gas-phase dissociative electron attachment e⁻ + Al(OiPr) → Al + OiPr⁻ | ωB97M-V//ωB97X-D3(BJ) (remark: not checked against measurements) | thermochemical threshold Eth(0 K): 3.42 eV
the gas-phase dissociative electron attachment e⁻ + Ga(allyl)Me2 → Ga(allyl)Me + CH3⁻ | ωB97M-V//ωB97X-D3(BJ) (remark: not checked against measurements) | thermochemical threshold Eth(0 K): 3.14 eV
gas-phase dissociative electron attachment e⁻ + ZnEtPh → ZnEt⁻ + Ph | ωB97M-V//ωB97X-D3(BJ) (remark: not checked against measurements) | thermochemical threshold Eth(0 K): 2.72 eV
gas-phase dissociative ionization e⁻ + Ta(NtBu)(NMe2)3 → Ta(NMe2)3 + NtBu⁺ (rearranged) + 2 e⁻ | B2GP-PLYP-D3(BJ)//ωB97X-D3(BJ) (remark: not checked against measurements) | thermochemical threshold Eth(0 K): 12.43 eV
gas-phase dissociative ionization e⁻ + BH2(OEt) → BH(OEt)⁺ + H + 2 e⁻ | r²SCAN-D4//ωB97X-D3(BJ) (remark: not checked against measurements) | thermochemical threshold Eth(0 K): 10.55 eV
F⁻ + YF2⁺ ion-pair channel of gas-phase YF3 under electron impact | r²SCAN-D4//ωB97X-D3(BJ) (remark: not checked against measurements) | thermochemical threshold Eth(0 K): 9.77 eV
gas-phase ion-pair formation e⁻ + SiPh(OMe)3 → SiPh(OMe)2⁺ + OCH3⁻ + e⁻ | r²SCAN-D4//ωB97X-D3(BJ) (remark: not checked against measurements) | thermochemical threshold Eth(0 K): 9.28 eV
the gas-phase dissociative ionization e⁻ + HfCl3(OSiMe3) → HfCl3⁺ + OSiMe3 + 2 e⁻ | B2GP-PLYP-D3(BJ)//ωB97X-D3(BJ) (remark: not checked against measurements) | thermochemical threshold Eth(0 K): 14.11 eV
gas-phase dissociative electron attachment e⁻ + InMe2(CF3) → InMe(CF3) + CH3⁻ | ωB97M-V//ωB97X-D3(BJ) (remark: not checked against measurements) | thermochemical threshold Eth(0 K): 2.70 eV
gas-phase ion-pair formation e⁻ + GeF4(py) → GeF3(py)⁺ + F⁻ + e⁻, py: pyridine | B2GP-PLYP-D3(BJ)//ωB97X-D3(BJ) (remark: not checked against measurements) | thermochemical threshold Eth(0 K): 8.02 eV
ionizing collision of an electron with a free ZrH molecule yielding Zr + H⁺ + 2e | r²SCAN-D4//ωB97X-D3(BJ) (remark: not checked against measurements; a ground state's spin is unsure; an atom's spin-orbit lowering may be too small) | thermochemical threshold Eth(0 K): 16.50 eV
gas-phase dissociative electron attachment e⁻ + YH(NHMe)2 → YH(NHMe)⁻ + NHMe | CCSD(T)//ωB97X-D3(BJ) (remark: not checked against measurements) | thermochemical threshold Eth(0 K): 3.00 eV